Computed values

Crystal & Space group & Case & Functional & Remark & Result & measured \\
\hline
ScYO3 & R32 & - & PBE & - & volumetric mass density 4.544 g/cm^3; average nearest-neighbor distance 2.162 angstrom; a 5.598 angstrom; length of lattice vector c 14.69 angstrom; average distance from the Y site to its 6 nearest neighbors 2.288 angstrom & ScYO3 (perovskite, Pnma): density = 4.931 g/cm³ (from unit-cell volume) \\
H3 Sb1 Zr1 & Cmcm & - & PET-OMat-S (machine-learned potential) & - & formation enthalpy -0.15 eV per atom & - \\
HfPtSe4 & P2/m & - & rVV10 & doubtful: it includes the strain energy of another functional's geometry & formation enthalpy -0.72 eV per atom & - \\
MgTiGeO5 & Amm2 & +4.5% biaxial strain in the (100) plane, other dimensions held & HSEsol & - & theoretical smallest valence-to-conduction band gap at the same k-point 3.930 eV & - \\